compound; space group; system; method; remark; result
niobium arsenide Nb5As6; P63/mcm; -; DFT (LDA); -; density of states within about 0.4 eV of the Fermi level 0.617 states/eV per atom
ScSn3Si4; Pm-3m; -0.75% biaxial strain in the (001) plane; PW91; -; density of states within about 0.2 eV of the Fermi level 0.607 states/eV per atom
La3Y3TaNbO14; P1; +0.8% (001) biaxial strain; SevenNet-0 (machine-learned potential); -; volume 15 Å³/atom
zinc tin oxide ZnSnO3; R3m; +2.4% (0001) biaxial strain; rev-vdW-DF2; doubtful; shortest distance from O to its first shell of neighbours 2.031 Å
PbZnSiS4; R3m; at a pressure of 1.5 GPa; optB88-vdW; -; volume 22 Å³/atom
lead zirconium titanium oxide Pb3ZrTi2O9; P4mm; -; SevenNet-0 (machine-learned potential); doubtful: it relaxed to a cell whose proportions differ from the given one's by over 8%; energy of formation -2.4 eV/atom
zirconium platinum sulfide ZrPtS4; P2/m; -; PBE+rVV10L; -; mean electron mass 0.45 m_e
sodium barium vanadium oxide Na3Ba2VO6; Fddd; -; PBE+U; -; volume 16 Å³/atom